Calculated properties

With GAM, we obtain for Au substituting for Zn in Ir3Zn2 [R-3m] (1 in 14) an electronic DOS in a window of about ±0.4 eV centered on the Fermi energy of 0.808 states/eV per atom.
With GGA-PBEsol, we obtain for AgCaAsO4 [No. 82] an atomic volume of 18 Å^3/atom.
Calculations on NiCo2Mo [No. 119] with SCAN+rVV10 yield an electronic DOS in a window of about ±0.2 eV centered on the Fermi energy of 0.675 states/eV per atom, a mean Fermi speed of 2.937 10⁵ m/s, a spin polarization P close to the Fermi level of 19.71 % and a maximum local spin moment of 1.556 Bohr magnetons.
With r²SCAN, we obtain for the (001) facet of layered perovskite RuSr2O4 (d_slab = 12.7 Å) an electronic DOS in a window of about ±0.2 eV centered on the Fermi energy of 0.506 states/eV per atom.
With HSE, we obtain for a neutral missing strontium atom (VSr) in PdIrCa6Sr2 [No. 225] (30-atom supercell, elemental reference states) (remark: doubtful: it includes the strain energy of another functional's geometry) an E_form of 0.7 eV.
Calculations on WO3 [No. 182] with r²SCAN yield an a of 4.926 Å, a unit-cell parameter c of 4.527 Å, a theoretical density of 8.093 g/cm³, an avg. NN distance rNN of 1.914 Å and an avg. distance from W to its 6 NNs of 1.914 Å. In the lab, WO3 (P21/c) shows a density of 7.16 g/cm³.
Calculations on CdTlAsBr6 [No. 149] with SevenNet-l3i5 (machine-learned potential) yield a lowest zone-center optical phonon frequency (negative if imaginary) of 21.46 cm-1.
Calculations on AlRuTa8C6 [No. 187] with DFT-LDA yield an E_form of -0.6 eV/atom.
With HSE, we obtain for neutral antimony on the indium site (SbIn) (site 3 of 3) in AlGaIn2Sb4 [No. 115] (32-site supercell) (remark: doubtful) a cell spin magnetic moment of 0.250 Bohr magnetons and a maximum local spin moment of 0.028 Bohr magnetons.
Calculations on Fe3MnHf4 [No. 123] with DFT-LDA yield a magnetization M of 0.0 μB/atom.
With GGA-PBEsol, we obtain for lead replacing cobalt (PbCo) in CsCl-type CoSi (1/16 substitution) an average of the 8 shortest interatomic distances from the doping site of 2.753 Å and a relative variation of the volume per atom of 10.90 %.
Calculations on a neutral As vacancy (site 3 of 5) in Ga2Al6As5Sb3 [Cm] (32-atom cell) with DFT-LDA yield a computed electronic gap between occupied and empty levels of 0.000 eV.
With HSE, we obtain for the (010) facet of Y2MgTe4 [No. 12] (d_slab = 10.6 Å) an avg. NN distance rNN of 2.898 Å, a film thickness (nucleus to nucleus) of 9.498 Å and a shortest interatomic distance of 2.775 Å.
Calculations on the (0001) surface of Ca3InN3 [P63/m] (7.5 Å film) with DFT-LDA yield an ionization potential of 4.4 eV.
With MACE-MPA-0 (machine-learned potential), we obtain for the (10-10) facet of Sn6Cu4AuCo [No. 164] (d_slab = 3.5 Å) a specific surface energy of 0.6 J/m².
With TM, we obtain for gold replacing magnesium (AuMg) (site 3 of 3) in ordered MgS0.25Te0.75 [No. 31] (1/16 substitution) a cell spin magnetic moment of 1 Bohr magnetons and a maximum local spin moment of 0.199 Bohr magnetons.